DFT results

r²SCAN run on W-doped Σ9 (114)[1-10] symmetric tilt grain boundary of fcc Rh, replacing rhodium 3.4 Å from the grain-boundary plane, one solute atom for every 1.23 nm² (remark: this method missed its lab check) finished: segregation energy relative to a substitutional site in bulk Rh (negative = favorable segregation) = -0.10 eV